Within RPBE, the (10-11) surface plane of AlB2-type HfB2 (P6/mmm, no. 191) is found to have a DFT-RPBE adsorption energy E_ads of C of 1.99 eV.

Within RPBE, the (111) surface of Pt7Ge (Fm-3m) is found to have a DFT-RPBE adsorption energy E_ads of C of 2.14 eV.

The (001) surface of ZrNbSn (I4/mmm) was studied in RPBE, where its DFT-RPBE adsorption energy E_ads of C equals 3.07 eV.

The (001) surface plane of Ca7Sb3O2 (I4/mmm, no. 139) was studied in RPBE, where its DFT-RPBE adsorption energy E_ads of C equals 3.26 eV.